Formula	Symmetry	Case	Method	Remark	Isotropic ²⁷Al HFCC [MHz]	²⁷Al anisotropic hyperfine constant b (A∥ = a + 2b) [MHz]
wurtzite aluminum nitride	P6_3mc	Mn_Al, charge -1, spin 5/2, about C3v symmetry, nucleus: Al with 4 N at 1.85 to 1.90 Å, 3.09 Å from the atom with the most spin, mean of 3 alike	DD-PBE0 on HSE06 geometries	the isotropic part lacks core polarization	2.56	0.65
α-Al2O3	R-3c	Ca on Al's site next to Zr on Al's site, charge +2, spin 1, about C1 symmetry, nucleus: Al with 6 O at 1.80 to 2.19 Å, 2.19 Å from the atom with the most spin	hybrid DFT (HSE06)	the isotropic part lacks core polarization	-11.4	0.29